{"compound": "TiVP", "space_group": "P-62m", "method": "PBEsol+DMFT", "maximum dynamically screened moment of a d shell in the paramagnetic state [Bohr magnetons]": 0.519, "largest equal-time local magnetic moment of any d shell [Bohr magnetons]": 1.925, "mass enhancement m*/m": 1.396}
{"compound": "NiSe", "space_group": "#166", "system": "in the unit cell of NiTe", "method": "r2SCAN+rVV10", "remark": "without LO-TO splitting", "highest optical phonon frequency at Γ [1/cm]": 276}
{"compound": "VSe2", "space_group": "#166", "method": "rVV10", "DOS near E_F (about ±0.4 eV) [states/eV per atom]": 0.688, "spin polarisation of the electronic states near the Fermi level [%]": 23.17, "maximum local spin moment [Bohr magnetons]": 0.809}
{"compound": "Zr2TiAu", "space_group": "#123", "system": "+1.6% (100) biaxial strain", "method": "PBEsol", "remark": "doubtful", "Fermi velocity averaged over the Fermi surface [10⁵ m/s]": 2.515}